1. Ir$_{2}$PdV [Ama2]: r2SCAN average Bader charge of V 1.37 e, average Bader charge of Ir -0.53 e, average Bader charge of Pd -0.30 e
2. Hf$_{2}$MnPd [P4/mmm]: r2SCAN average Bader charge of Hf 1.32 e, average Bader charge of Mn -1.21 e, average Bader charge of Pd -1.44 e